We ran HISS on Si on C's site near the interface of nitrided SiO2 on the polar faces of 4H-SiC (3.1 Å into the 4H-SiC from interface 2, the C face, (000-1), of 4H-SiC against nitrided SiO2, at a site bonded to 4 Si) (remark: one site in one model; a metastable level in HSE06; includes a wider rearrangement of the stack; not converged with the cell's size; the same calculation in HSE06 missed its lab check) and found that its thermodynamic charge-state transition energy (+4/+3) measured from the valence band top of 4H-SiC is 0.47 eV.